| Crystal | System | Functional | Remark | Core-level C 1s binding-energy shift (relative to C bonded to 2 H, N and C in gaseous Hf(NEt2)4, a mean over 8 such atoms) [eV] |
|---|---|---|---|---|
| hydroxylated monoclinic HfO2(-111), with 2.3 terminal OH and 2.3 bridging OH per nm² | C atom (bonded to 2 H, N and C; one of 8 alike) of intact adsorbed Hf(NEt2)4, coverage 0.57 per nm² | PBEsol ΔSCF on r2SCAN+rVV10 geometries | not checked against measurements; at best metastable, as a reacted form is lower | -0.48 |